At the SevenNet-l3i5 (machine-learned potential) level, AlGaN2 (space group P-3m1) shows a K$_0$ of 243 GPa.
At the PBEsol level, RhRuZrMg (space group P4/nmm) (remark: doubtful) shows a ΔE relative to the F-43m configuration of 5.603 meV atom⁻¹.
According to rev-vdW-DF2, InSiTe$_3$ (space group P-31m) has an energy at which optical absorption first reaches 10 per micrometre of 1.176 eV, a reflectance (589 nm) of 42.30 %, a refractive index at 589 nm of 3.774, an extinction coefficient k at 589 nm of 1.837, a refractive index at 193 nm of 0.965 and an extinction coefficient k at 193 nm of 2.317.
According to r2SCAN, PdK$_2$H$_3$Cl (space group Amm2) (remark: doubtful) has a harmonic average of the effective mass of holes over crystal directions of 1.014 m0.
According to PBEsol, Al$_2$Mo$_5$Ti (space group P-4m2) has a frequency of the lowest Γ-point optical mode (negative values denote imaginary frequencies) of 152.0 1/cm.
According to PBEsol+DMFT, Sc4FeZn3 (space group P4/mmm) has a highest long-lived on-site d-electron moment in the paramagnetic (PM) phase of 0.176 μ_B, a maximum short-time (τ = 0) d-shell moment of 1.678 μ_B and a mass enhancement m*/m of 1.054.
At the PBEsol level, MnCoY$_2$CSi$_2$ (space group Cm) shows a calculated electronic band gap of 0.00 eV.
According to AK13, MoTe$_2$ (space group P-6m2) (pressurized to 2 GPa) has a CBM effective mass of 0.66 m0.
At the DD-RSH-CAM level, Rb2InGaAs2O (space group Cm) shows a calculated lowest direct band-gap energy E$_{dir}$ of 1.830 eV.
According to PBEsol, Ni$_6$Ca$_2$SiC (space group R-3m) has an electronic DOS in a window of about ±0.2 eV centered on the Fermi energy of 0.470 states/eV per atom.
According to r²SCAN+rVV10, Mo4VSTe9 (space group Cm) has a volume per atom of 25.5 Å³ per atom.
At the LAK level, cubic AlPt$_3$ (+0.8% biaxial strain parallel to (110)) shows an electronic DOS in a window of about ±0.2 eV centered on the Fermi energy of 0.693 states/eV per atom, a mean Fermi velocity ⟨v$_F$⟩ of 3.869 10⁵ m/s, a strain energy per atom of 2.074 meV atom⁻¹ and a ⟨σ$_∥$⟩ (tension positive) of 2.757 GPa.
At the PBEsol+D3 level, InAl$_3$As$_3$Bi (space group Amm2) (remark: doubtful: it includes the strain energy of another functional's geometry) shows a formation enthalpy of -0.22 eV per atom.
According to PBEsol, rhombohedral BiAlO3 (space group R3c) has a CBM effective mass of 0.40 m0.
At the SevenNet-l3i5 (machine-learned potential) level, Zn$_4$Ir$_3$ (space group R-3m) shows a formation enthalpy of -0.11 eV per atom.
At the HSE06 level, ZnHgMg$_2$S$_4$ (space group I-42m) (shear strain of +0.75% between the [100] and [001] directions) shows a calculated electronic band gap of 2.81 eV.
At the HSE06 level, PbBiSbB2O7 (space group R3) shows a CBM effective mass of 0.58 m0.
According to PBEsol, WAlO4 (space group Cm) has an electronic DOS in a window of about ±0.4 eV centered on the Fermi energy of 0.195 states/eV per atom and a ΔE relative to the C2/m configuration of 131.8 meV atom⁻¹.
According to HSE06, C$_4$H$_7$BrINTe$_2$ (space group Cc) has a calculated electronic band gap of 2.74 eV.
According to PBEsol, PdCs$_2$O$_2$ (space group Immm) (at the lattice parameters of Rb$_2$PdO$_2$) has an average nearest-neighbor distance of 2.392 Å and an average Cs-site bond length (17 nearest neighbors) of 3.269 Å.
According to PBEsol, Sr$_4$As$_2$ClBr (space group P-1) (pressurized to 3 GPa) (remark: doubtful: the gap is so narrow that the bands may be inverted) has a CBM effective mass of 0.25 m0.
According to LDA, Cu2PtPdO4 (space group P2/m, No. 10) has a calculated electronic band gap of 0.00 eV.
At the HSE06 level, AlTlHg$_2$Cl$_4$ (space group Cm) (remark: doubtful: the k-points may have missed a band edge, or a crossing of bands) shows a CBM effective mass of 0.62 m0.
According to r²SCAN+rVV10, CoMo$_4$Ti$_5$ (space group P4/mmm) has a formation enthalpy of -0.10 eV per atom.
At the r²SCAN+rVV10 level, TaPtF$_6$ (space group C2/m) (-1.2% biaxial strain parallel to (100)) shows a unit-cell edge length a of 8.301 Å, a cell parameter along the b axis of 5.975 Å, a unit-cell edge length c of 4.885 Å, a mass per unit volume of 7.076 g/cm3, an average nearest-neighbor distance of 1.947 Å and a minimum first-shell distance around Pt of 2.164 Å.
According to r2SCAN, Al$_4$Pt$_6$CaSr (space group P6/mmm) has a volume per atom of 17.9 Å³ per atom.
At the HISS level, NbNi (space group Pm-3m) shows a calculated electronic band gap of 0.00 eV.
According to r²SCAN+D3(BJ), In$_3$Te$_4$ (space group R-3m) (shear strain of +6.75% between the [11-20] and [0001] directions) has a calculated electronic band gap of 0.00 eV.
At the HSE06 level, Pd$_5$Re (space group Cmmm) (+1.2% biaxial strain parallel to (001)) shows a calculated electronic band gap of 0.00 eV.
At the LAK level, In3GaGe4O14 (space group R-3m) shows a CBM effective mass of 0.24 m0.
At the r2SCAN level, AgZrSb (space group Pnma) (remark: without LO-TO splitting) shows a highest-frequency Γ mode without LO–TO splitting of 190 1/cm.
At the PET-OMAD-S+D3(BJ) (machine-learned potential) level, CdBe$_2$Se$_3$ (space group Cc) shows a frequency of the lowest Γ-point optical mode (negative values denote imaginary frequencies) of 53.59 1/cm.